{"formula": "LaZnAsN", "sg": "P63mc", "case": "neutral missing N atom, 32-atom cell, chemical potentials of the pure elements", "xc": "r²SCAN+SOC", "remark": "doubtful: it includes the strain energy of another functional's geometry", "formation energy [eV]": -1.14}
{"formula": "silver tin antimonide (AgSn2Sb3)", "sg": "Cc", "case": "neutral missing Sn atom (site 1 of 2), 36-atom cell, chemical potentials of the pure elements", "xc": "MACE-MPA-0 (machine-learned potential)", "remark": "doubtful: a label or description may not fit the structure that was computed", "formation energy [eV]": 0.54}
{"formula": "Mg-Pd-Cu compound MgPd2Cu", "sg": "P4/mmm", "case": "neutral B in an interstitial position, 32-atom cell, chemical potentials of the pure elements", "xc": "WC", "remark": "doubtful: it includes the strain energy of another functional's geometry", "formation energy [eV]": -0.08}
{"formula": "Pb5SnSe6", "sg": "P-3m1", "case": "neutral Se vacancy (site 2 of 3), 36-atom cell, from the pure elements", "xc": "PET-OMat-S (machine-learned potential)", "formation energy [eV]": 2.14}
{"formula": "YHBr2", "sg": "R3m", "case": "neutral missing H atom, 28-atom cell, chemical potentials of the pure elements", "xc": "DFT (LDA)", "remark": "doubtful: it includes the strain energy of another functional's geometry", "formation energy [eV]": 1.38}
{"formula": "Ru-Co-Cu compound RuCo6Cu5", "sg": "Pm", "case": "neutral missing Cu atom (next to 5 Co and 7 Cu), 48-atom cell, chemical potentials of the pure elements", "xc": "DFT (PBEsol)", "formation energy [eV]": 1.52}
{"formula": "manganese tungsten nitride (MnWN2)", "sg": "P63/mmc", "case": "neutral missing W atom, 32-atom cell, chemical potentials of the pure elements", "xc": "MACE-MPA-0 (machine-learned potential)", "formation energy [eV]": 0.98}
{"formula": "Zr-Pd-Zn-Al compound Zr3Pd3Zn2Al", "sg": "Amm2", "case": "neutral missing Zn atom, 27-atom cell, chemical potentials of the pure elements", "xc": "DFT (PBEsol)", "remark": "doubtful: it relaxed to a cell whose proportions differ from the given one's by over 8%", "formation energy [eV]": 2.05}
{"formula": "Pt2CuAl", "sg": "I4/mmm", "case": "neutral Cu vacancy, 32-atom cell, from the pure elements", "xc": "hybrid DFT (HSE06)", "remark": "doubtful: it includes the strain energy of another functional's geometry", "formation energy [eV]": 0.92}
{"formula": "Hf-Mn-Ir compound Hf3MnIr2", "sg": "P4/mmm", "case": "neutral Ir on the Mn site, 24-atom cell, chemical potentials of the pure elements", "xc": "hybrid DFT (HSE06)", "remark": "doubtful: it includes the strain energy of another functional's geometry", "formation energy [eV]": -2.24}
{"formula": "zirconium cobalt selenide (Zr6CoSe2)", "sg": "P31m", "case": "neutral missing Zr atom (14-fold site), 27-atom cell, chemical potentials of the pure elements", "xc": "DFT (PBEsol)", "formation energy [eV]": 2.52}
{"formula": "Ti-Ir-Rh compound Ti2Ir3Rh3", "sg": "P-6m2", "case": "neutral Ir on the Rh site, 24-atom cell, chemical potentials of the pure elements", "xc": "r²SCAN+rVV10", "formation energy [eV]": -0.10}
{"formula": "La-Sc-Ni compound LaScNi10", "sg": "Pmmm", "case": "neutral B in an interstitial position, 24-atom cell, chemical potentials of the pure elements", "xc": "MACE-MPA-0 (machine-learned potential)", "formation energy [eV]": 0.41}
{"formula": "yttrium zirconium selenide (YZrSe3)", "sg": "P-1", "case": "neutral missing Y atom, 30-atom cell, chemical potentials of the pure elements", "xc": "PET-MAD-S 1.6 (machine-learned potential)", "formation energy [eV]": 3.60}
{"formula": "ScIn4GaN6", "sg": "Cm", "case": "neutral In vacancy (site 1 of 4), 36-atom cell, from the pure elements", "xc": "PET-OMat-S (machine-learned potential)", "formation energy [eV]": 5.99}
{"formula": "Hf5Sn4", "sg": "P63/mcm", "case": "neutral Hf vacancy (7-fold site), 36-atom cell, Hf-rich", "xc": "DFT (r2SCAN)", "formation energy [eV]": 1.86}
{"formula": "Sr-Ca-Mg compound Sr14CaMg", "sg": "P4/mmm", "case": "neutral missing Sr atom (site 4 of 5), 32-atom cell, chemical potentials of the pure elements", "xc": "DFT (r2SCAN)", "formation energy [eV]": 1.20}
{"formula": "NiAu4Cu3Sn4", "sg": "Pmmm", "case": "neutral Sn interstitial, 24-atom cell, from the pure elements", "xc": "DFT (PBEsol)", "remark": "doubtful: a label or description may not fit the structure that was computed", "formation energy [eV]": 2.12}
{"formula": "Mg4SnSiO8", "sg": "C2/m", "case": "neutral Si on the Mg site (4-fold site), 28-atom cell, chemical potentials of the pure elements", "xc": "SCAN", "remark": "doubtful: it includes the strain energy of another functional's geometry", "formation energy [eV]": 4.66}
{"formula": "zirconium platinum silicide (Zr3Pt4Si4)", "sg": "Immm", "case": "neutral Si on the Zr site (13-fold site), 33-atom cell, chemical potentials of the pure elements", "xc": "DFT (PBEsol)", "formation energy [eV]": 3.68}
{"formula": "yttrium indium selenide (YInSe2)", "sg": "R-3m", "case": "neutral H in an interstitial position, 28-atom cell, chemical potentials of the pure elements", "xc": "BLYP", "remark": "doubtful: it includes the strain energy of another functional's geometry", "formation energy [eV]": 1.51}
{"formula": "V2Se3", "sg": "C2/m", "case": "neutral V vacancy (7-fold site), 30-atom cell, V-rich", "xc": "DFT (r2SCAN)", "remark": "doubtful: it includes the strain energy of another functional's geometry", "formation energy [eV]": 2.31}
{"formula": "Be5Zn5S8Te2", "sg": "Cm", "case": "neutral Te interstitial, 40-atom cell, from the pure elements", "xc": "DFT (r2SCAN)", "formation energy [eV]": 4.54}
{"formula": "indium gallium aluminum phosphide (In3GaAl3P7)", "sg": "Imm2", "case": "neutral Li in an interstitial position, 28-atom cell, chemical potentials of the pure elements", "xc": "DFT (r2SCAN)", "remark": "doubtful", "formation energy [eV]": 0.55}